First-principles data

WSeS (tungsten sulfoselenide) (P-3m1) (superlattice period 2 + 2) was studied in PBE+D3(BJ), where its density equals 8.769 g/cm³, its mean distance to the nearest neighbour equals 2.452 Å, its lattice constant a equals 3.215 Å, its lattice constant c equals 12.47 Å, its mean distance from Se to its 3 nearest neighbours equals 2.529 Å and its mean distance from S to its 3 nearest neighbours equals 2.413 Å. Ta2SnSiC4 (P3m1) (superlattice period 2 + 2) was studied in PBEsol, where its density equals 8.511 g/cm³, its mean distance to the nearest neighbour equals 2.031 Å, its lattice constant a equals 3.329 Å, its lattice constant c equals 22.64 Å, its mean distance from Si to its 4 nearest neighbours equals 1.967 Å and its mean distance from Sn to its 4 nearest neighbours equals 2.157 Å. Within PBEsol, HfZrN (P-421m) (superlattice period 2 + 2) is found to have a density of 10.20 g/cm³, a mean distance to the nearest neighbour of 2.222 Å, a lattice constant a of 5.331 Å, a lattice constant c of 6.500 Å, a mean distance from Hf to its 3 nearest neighbours of 2.219 Å and a mean distance from Zr to its 3 nearest neighbours of 2.252 Å. Hf3CN (R32) was studied in PBEsol, where its density equals 13.38 g/cm³, its mean distance to the nearest neighbour equals 2.241 Å, its lattice constant a equals 5.569 Å, its lattice constant c equals 15.56 Å and its mean distance from Hf to its 4 nearest neighbours equals 2.257 Å. Within PBE+D3(BJ), VSnSe2S2 (Pm) (1 + 1 superlattice) is found to have a density of 5.085 g/cm³, a mean distance to the nearest neighbour of 2.448 Å, a lattice constant a of 5.703 Å, a lattice constant b of 3.462 Å, a lattice constant c of 6.483 Å and a β of the conventional cell of 91.82 °. Within PBEsol, Ge4S2TeSe (Pm) (superlattice period 2 + 2) is found to have a density of 5.394 g/cm³, a mean distance to the nearest neighbour of 2.585 Å, a lattice constant a of 6.705 Å, a lattice constant b of 3.906 Å, a lattice constant c of 13.36 Å and a β of the conventional cell of 99.06 °. Within PBEsol, HgZnTeSe (R3m) is found to have a density of 6.921 g/cm³, a mean distance to the nearest neighbour of 2.593 Å, a lattice constant a of 4.291 Å, a lattice constant c of 21.33 Å and a mean distance from Te to its 4 nearest neighbours of 2.725 Å. SnPbGeSi (P-4m2) (superlattice period 4 + 4) was studied in PBEsol, where its density equals 6.106 g/cm³, its mean distance to the nearest neighbour equals 2.649 Å, its lattice constant a equals 4.340 Å, its lattice constant c equals 24.63 Å, its mean distance from Sn to its 4 nearest neighbours equals 2.635 Å and its mean distance from Pb to its 4 nearest neighbours equals 2.687 Å. SnTeSe (C2/m) was studied in PBE+D3(BJ), where its density equals 6.535 g/cm³, its mean distance to the nearest neighbour equals 2.814 Å, its lattice constant a equals 13.35 Å, its lattice constant b equals 4.028 Å, its lattice constant c equals 7.069 Å and its β of the conventional cell equals 119.5 °. ordered Mo0.5W0.5N (P3m1) (superlattice period 4 + 4) was studied in PBE, where its density equals 12.55 g/cm³, its mean distance to the nearest neighbour equals 2.165 Å, its lattice constant a equals 2.859 Å, its lattice constant c equals 23.01 Å, its mean distance from Mo to its 6 nearest neighbours equals 2.189 Å and its mean distance from W to its 6 nearest neighbours equals 2.190 Å. Within PBEsol, Cu2ScGaO4 (P-3m1) (superlattice period 1 + 1) is found to have a density of 5.383 g/cm³, a mean distance to the nearest neighbour of 1.884 Å, a lattice constant a of 3.092 Å, a lattice constant c of 11.39 Å, a mean distance from Sc to its 6 nearest neighbours of 2.079 Å and a mean distance from Ga to its 6 nearest neighbours of 2.032 Å. ZrSnSe2S2 (Cm) (superlattice period 1 + 1) was studied in r²SCAN+D3(BJ), where its density equals 4.838 g/cm³, its mean distance to the nearest neighbour equals 2.585 Å, its lattice constant a equals 13.68 Å, its lattice constant b equals 3.726 Å, its lattice constant c equals 6.554 Å and its β of the conventional cell equals 117.4 °.